Simulation summary

When Fm-3m BaSe(100) on Pnma Ca2Ge(100) is calculated with r2SCAN+rVV10, the work of separation per unit area is 0.982 J m⁻², the smallest cross-interface atomic separation is 2.79 angstrom and the interface dipole (ID) is -0.00365 eV.
When Sr(OH)<sub>2</sub>(H<sub>2</sub>O) in bilayer form is calculated with r2SCAN+rVV10, the separation energy per unit area is 0.610 J m⁻², the tangential stiffness is 49.2 GPa/nm and the interlayer gap between outermost atomic planes is 0.434 angstrom.
We ran r2SCAN+rVV10 on P42/mnm IrO2(110) on P4/nmm PbClF(001) (remark: this method failed a lab check: work of separation) and found that its work of separation per unit area is 0.851 J m⁻².
When a tetragonal bismuth oxyiodide (001)/tetragonal zirconium silicate (110) junction is calculated with r2SCAN+rVV10 with HSE06 band edges, the VBO (BiOI − ZrSiO<sub>4</sub>) is 2.40 eV and the CBO (BiOI − ZrSiO<sub>4</sub>) is -2.08 eV.
We ran HSE06 + spin-orbit coupling on the Si<sub>0.15625</sub>Ge<sub>0.84375</sub>/Si<sub>0.1875</sub>Ge<sub>0.8125</sub> interface on Si(001) and found that its CBO (Si<sub>0.1875</sub>Ge<sub>0.8125</sub> − Si<sub>0.15625</sub>Ge<sub>0.84375</sub>) is -0.0156 eV, its VBO (Si<sub>0.15625</sub>Ge<sub>0.84375</sub> − Si<sub>0.1875</sub>Ge<sub>0.8125</sub>) is 0.0343 eV, its calculated energy gap of Si<sub>0.15625</sub>Ge<sub>0.84375</sub> is 0.552 eV and its calculated energy gap of Si<sub>0.1875</sub>Ge<sub>0.8125</sub> is 0.571 eV.
We ran r2SCAN+rVV10 on the orthorhombic nickel germanide (001)/cubic gold(100) interface, fit 3 and found that its work of separation per unit area is 2.41 J m⁻², its smallest cross-interface atomic separation is 2.47 angstrom and its contact potential difference Φ(NiGe) − Φ(Au) is -0.604 eV.
When Fm-3m NdS(100) on R-3m RbLuSe2(10-11) is calculated with r2SCAN+rVV10, the smallest cross-interface atomic separation is 3.05 angstrom and the interface dipole (ID) is 0.565 eV.
We ran r2SCAN+rVV10 on the orthorhombic BaPd(010)/cubic niobium iron antimonide (110) interface (remark: this method failed a lab check: work of separation) and found that its work of separation per unit area is 1.54 J m⁻².